compound & symmetry & system & functional & remark & result \\
\hline
reaction of adsorbed Al(CH3) with adsorbed H to give adsorbed Al and adsorbed CH4 on the Al/Sc-terminated (111) surface of Al3Sc & - & - & r²SCAN+rVV10//rev-vdW-DF2 & this method puts whole depositions too far uphill & reaction energy (each species adsorbed separately) 0.31 eV \\
AlN with 8.33% cation-site In doping in the layered-hexagonal (h-BN-type) phase, layers held planar & - & epitaxial constraint: wurtzite-phase (0001), biaxial strain -3%, single quasirandom configuration, Al44In4N48 & r²SCAN+rVV10 & not checked against measurements & lattice constant a 3.044 Å; lattice constant c 4.984 Å \\
GeCl2(NH2) + Cl⁻ channel of DEA to gaseous GeCl3(NH2) & - & - & r²SCAN-D4//ωB97X-D3(BJ) & not checked against measurements & thermochemical threshold energy at 0 K 0.17 eV \\
(100)-oriented LiF surface & - & reaction Li* + F* + HCl(g) → Li vacancy + LiCl(g) + HF(g) at a top Li atom (originally bonded to 5 F), 1.18 nm² surface cell & RPBE//r²SCAN+rVV10 & r2SCAN+rVV10 missed its lab check on which materials etch & overall reaction energy per atom removed 2.94 eV \\
tetragonal ditantalum silicide & I4/mcm & Ta excess of 0.2 at.% & PBEsol + transition-state theory with r²SCAN vibrations & the same calculation in r2SCAN missed its lab check on diffusion in compounds; a lower path may exist & Arrhenius activation energy at 300 °C of the net-transport (not tracer) diffusivity of Ta (along c) 2.32 eV; log10 of the net-transport (not tracer) diffusivity of Ta in cm²/s at 100 °C (along c) -35.1; log10 of the net-transport (not tracer) diffusivity of Ta in cm²/s at 300 °C (along c) -24.1; log10 of the net-transport (not tracer) diffusivity of Ta in cm²/s at 400 °C (along c) -21.1 \\
gas-phase dissociation HfMeCl3 → HfMeCl2 + Cl & - & - & CCSD(T)//ωB97X-D3(BJ) & not checked against measurements & bond dissociation energy at 0 K 5.40 eV \\
anatase-type TiO2 containing 1 titanium vacancy and 4 O-site F for every 16 formula units & - & energetically preferred among sampled configurations, mechanically free, C2 structure, axes a ≤ b of the anatase parent cell & PBEsol & the same calculation in r2SCAN+rVV10 missed its lab check & soft-mode frequency along a 247 cm-1; soft-mode frequency along b 247 cm-1; soft-mode frequency along c 319 cm-1; soft-mode share of the ionic permittivity along a 0.15; soft-mode share of the ionic permittivity along b 0.15; soft-mode share of the ionic permittivity along c 0.36 \\
C dangling bond back-bonded to three Si atoms near the interface of SiO2 on the polar (0001) and (000-1) faces of 4H-SiC & - & 0.8 Å into the 4H-SiC from interface 2, the C face, (000-1), of 4H-SiC against SiO2, total charge 0, reaction: C• + H2 → C-H + H & r²SCAN+rVV10 & one path at one site in one model; the H2 is bound to the site; the released atom ends up bonded, not free; the same calculation in HSE06 missed its lab check & reverse barrier 0.90 eV \\
unimolecular gas-phase decomposition of MoF5(SH) to MoF5 + SH & - & - & PBE0-D3(BJ)//ωB97X-D3(BJ) & not checked against measurements & bond dissociation energy at 0 K 1.26 eV \\
the reaction SiHCH3* → SiCH3* + H* on Si-terminated tetragonal WSi2(112) & - & - & rev-vdW-DF2 & this method missed its lab check; the barrier may be too low, as DFT didn't follow the whole path & activation barrier from the adsorbed reactant 0.51 eV \\
P-doped 3C-SiC (F-43m, 7.6×10²⁰ cm⁻³, 1.56% of Si sites substituted) & - & periodically repeated neutral dopants, lattice constants fixed at the undoped r2SCAN values, no SOC & LAK on r²SCAN geometries & the same calculation in HSE06 missed its lab check & Fermi level above the valence band edge 2.504 eV; optical effective mass of the electrons 0.354 m_e; unscreened plasma energy 1.72 eV \\
parallel PtSe2 (top)/SnS2 (bottom) bilayer along the AbC AbC → AbC BcA sliding path & - & bottom-up stacking notation, uppercase anions, strained into a commensurate 1×1 cell & r²SCAN+rVV10 & not checked against measurements & lattice constant 3.671 Å; biaxial strain of the SnS2 layer 0.45 %; biaxial strain of the PtSe2 layer -0.43 %; change in the electrostatic potential step (vacuum above minus below) 81.5 mV; switchable 2D polarization (half the magnitude of the change in the vertical dipole per area) 0.361 pC/m; interlayer binding energy (in AbC BcA stacking) 17.52 meV/Å² \\
zinc-blende GaAs & F-43m & B on Ga's site, charge 0, Td symmetry, atom: the defect's B, with 4 As as neighbours & r²SCAN & - & single-atom (Einstein) wavenumber (stiffest axis, with all other atoms held) 477 cm-1; single-atom (Einstein) wavenumber (middle axis, with all other atoms held) 477 cm-1; single-atom (Einstein) wavenumber (softest axis, with all other atoms held) 476 cm-1 \\
decomposition of a surface-bound C6 chain to 2 CCC adsorbates on silicon-terminated Mo3Si(110) & - & chain-C6: a chain of bare carbon atoms & harmonic transition-state theory on r²SCAN+rVV10//rev-vdW-DF2 & the same calculation in rev-vdW-DF2 missed its lab check on barriers; a much lower path may exist & log10 of the forward rate constant in s⁻¹ (200 °C) -10.1; log10 of the forward rate constant in s⁻¹ (300 °C) -5.8; log10 of the forward rate constant in s⁻¹ (400 °C) -2.8; log10 of the backward rate constant in s⁻¹ (300 °C, per site at unit coverages) 0.1 \\
orthorhombic platinum silicide & Pnma & off-center O on the Pt site & r²SCAN & not checked against measurements; the crystal distorts easily, so it may depend on the cell & formation energy relative to that of O's most stable site (extreme Pt-rich limit, where a native defect costs no energy) 0.00 eV; formation energy relative to that of O's most stable site (extreme Si-rich limit, where a native defect costs no energy) 0.00 eV; formation energy relative to that of O's most stable site (chemical potentials midway between their two extremes) 0.00 eV \\
B2 PdBe & - & crystal structure from r2SCAN & HSE06 & the lattice has imaginary phonons at 295 K in one or more functionals & ballistic conductance per area (across the (001) plane) 0.900 ×10¹⁵ S/m²; ballistic conductance per area (across the (110) plane) 0.875 ×10¹⁵ S/m²; ballistic conductance per area (across the (111) plane) 0.900 ×10¹⁵ S/m² \\
P–Xe pair (neutral atoms, isolated) & - & most stable electronic state found within the spin-unrestricted approach & scalar-relativistic ωB97M-V & unlike r2SCAN's & net number of unpaired spins (2.6 Å apart) 1 \\
the reaction SiHCl2* → SiHCl* + Cl* on Mo(321) & - & - & rev-vdW-DF2 & this method missed its lab check & activation barrier from the adsorbed reactant 0.04 eV \\
the gas-phase reaction ZnMe2 + NH3 → ZnMe(NH2) + CH4 & - & - & ωB97M-V//PBE0-D3(BJ) & not checked against measurements; the barrier from the reactants' complex may be much higher & activation enthalpy at 298 K (one step, from separated reactants) 114.7 kJ/mol; Gibbs energy of activation at 298 K and 1 bar (one step, from separated reactants) 152 kJ/mol; Gibbs energy of activation at 500 K and 1 bar (one step, from separated reactants) 177 kJ/mol; Gibbs energy of activation at 700 K and 1 bar (one step, from separated reactants) 202 kJ/mol \\
a-SiO2 (4.1 OH/nm²) & - & band of the torsion of OH bonded to Si (one mode per cell) at the reacting site before the step O-H* + SiH3(NiPr2) → O-SiH3* + HNiPr2, cell area 1.5 nm² & rev-vdW-DF2 & not checked against measurements; one small patch, and a learned potential made the glass; less sure, as it couples to atoms that were held & infrared intensity (per cell, field normal to the surface) 8.9 km/mol \\
the gas-phase dissociative ionization e⁻ + BH2Et → BH2⁺ + C2H5 + 2 e⁻ & - & - & ωB97M-V//ωB97X-D3(BJ) & not checked against measurements & thermochemical threshold energy at 0 K 12.57 eV \\
NH2/NH-terminated amorphous Si3N4 (4.3 NH2/nm², 4.3 NH/nm²) & - & reaction N-H* + WCl5 → N-WCl4* + HCl at a full inhibitor layer of acetic acid (bound by AcOH + NH2* → C2H3O2* + NH3; 4.3 per nm²), less one molecule per cell,, 1.16 nm² periodic slab, gas held at 10 Pa & transition-state theory on optB88-vdW//r²SCAN+rVV10 & not checked against measurements; an unconfirmed saddle; its edge-sharing tetrahedra may be unusually reactive; one patch of a glass that a learned potential made; the slab has a lower form; with estimated vibrations & Arrhenius activation energy of the reaction from the adsorbed state (400 °C) 1.46 eV; log10 of the rate constant of the reaction from the adsorbed state in s⁻¹ (400 °C) 2.3; log10 of the reaction probability per collision (400 °C) -5.9 \\
amorphous phase of In-Ga-Zn-O with 1:3:6 cation stoichiometry & - & O atom (bonded to 1 In, 1 Ga and 2 Zn; 2.48 Å from the defect) at an O vacancy (charge +2; the missing O was bonded to 1 Ga and 3 Zn; nearest metals Zn at 2.0 Å, Zn at 2.5 Å, Zn at 2.7 Å, Ga at 2.8 Å and Ga at 3.1 Å) & r²SCAN & such values missed their lab check; a learned potential made the glass; includes a lasting rearrangement of the glass; the sign means little, as η is near 1 & quadrupole coupling C_Q of ¹⁷O -1.65 MHz; field-gradient asymmetry η 0.92 \\
C-covered Co(0001) surface (atomic C adlayer) & - & surface cell area 0.85 nm² & rev-vdW-DF2 & not checked against measurements; the surface itself rearranges; lies above a mixture of thinner and denser layers in rev-vdW-DF2 & mean formation energy per adsorbate (7.1 per nm², against CH4(g) and H2(g)) 1.76 eV; mean formation energy per adsorbate (9.4 per nm², against CH4(g) and H2(g)) 1.69 eV \\
perovskite SrHfO3 supercell of 8 formula units with 1 Sr vacancy and 1 O vacancy & - & most stable of the arrangements considered, mechanically free, symmetry Pm & r²SCAN+rVV10 & not checked against measurements & share of O in the valence band edge 0.96; share of Hf in the conduction band edge 0.66; share of O in the conduction band edge 0.24; share of Sr in the conduction band edge 0.10 \\
V_O near the SiO2/Si(001) interface & - & 0.0 Å into the Si from interface 1, total charge 0, reaction: Si-Si + H2O → Si-OH + H-Si & r²SCAN + harmonic transition-state theory & one path at one site in one model; may include a change elsewhere in the stack; an end point may not be fully relaxed; only H's modes are counted, with one too many at the saddle; no tunnelling; not checked against measurements & kinetic isotope effect on the forward rate, hydrogen over deuterium (at 125 °C) 2.4; kinetic isotope effect on the forward rate, hydrogen over deuterium (at 400 °C) 1.6; kinetic isotope effect on the reverse rate, hydrogen over deuterium (at 125 °C) 1.1; kinetic isotope effect on the reverse rate, hydrogen over deuterium (at 400 °C) 1.0 \\
freestanding (101)-oriented tetragonal HfO2 (P42/nmc) thin film with a thickness of 3 cation layers & - & indexed with a = 3.6 Å, b = 3.6 Å, c = 5.2 Å, 4 × (O → 2 F) per 45 Å² surface cell on each side & one-shot HSE06 on r²SCAN+rVV10 orbitals and geometries & not checked against measurements; it may have no barrier to the lower form; only metastable; the k-mesh can miss a band edge & ionisation energy (mean of both faces) 11.29 eV; electron affinity (mean of both faces) 4.56 eV; calculated band gap (counting any surface states) 6.7 eV \\
orthorhombic titanium disilicide & Fddd & Pt solute, rich limits from the elemental reference phases or the onset of spontaneous vacancy formation, neglecting secondary compound phases & RPBE on r²SCAN geometries & the same calculation in r2SCAN missed its lab check; this route is in doubt & equilibrium activation energy of diffusion by Si vacancies, from its most stable site (Ti-rich) 1.80 eV; equilibrium activation energy of diffusion by Si vacancies, from its most stable site (Si-rich) 3.56 eV \\
a-Si2N2O & - & reaction Si-O + NH3 → Si-NH2 + H-O of one molecule with one Si-O bond, at the TS for a typical Si–O bond with length 1.64 Å and Si–O–Si angle 114°, attacked Si having 1 O and 3 N neighbors, leaving O having 2 Si & r²SCAN+rVV10 & a learned potential made the glass; the attacked bond doesn't fully break & Bader charge of the attacked Si 3.09 e; Bader charge of the leaving O -1.53 e; Bader charge of the molecule's N -1.56 e; Bader charge of the transferred H 0.66 e \\
gaseous WCl5(OMe2) & - & name: pentachloro(dimethyl ether)tungsten & ωB97X-D3(BJ) & - & zero-point energy 2.452 eV \\
ScBr3 + SiH4 → Sc(SiH3)Br2 + HBr (silylation, gas phase) & - & - & PBE0-D3(BJ)//ωB97X-D3(BJ) & not checked against measurements & reaction enthalpy at 298 K 214.1 kJ/mol \\
gas-phase reaction Co(CO)2(NO)(py) → Co(CO)(NO)(py) + CO & - & py: pyridine & ωB97M(2)//PBE0-D3(BJ) & this method missed its lab check; the functionals disagree widely & bond dissociation enthalpy at 298 K 184.3 kJ/mol \\